Simulation summary

Be2IBr3 (Cm); PET-OMat-S+D3(BJ) (machine-learned potential); Voigt–Reuss–Hill shear modulus: 5.80 GPa; Young's modulus (Voigt–Reuss–Hill average): 14.57 GPa; highest phonon frequency at q = 0 for the cell used in the calculation: 571.1 cm-1; ν_VRH: 0.257
Bi2Te3, sheet, two layers, parallel, Te over a deeper Te; PBE+D3(BJ); lattice parameter a: 4.358 Å; average nearest-neighbor distance ⟨d_NN⟩: 3.093 Å; thickness t measured between outermost atomic centres: 17.68 Å; distance between the centres of the two layers: 10.14 Å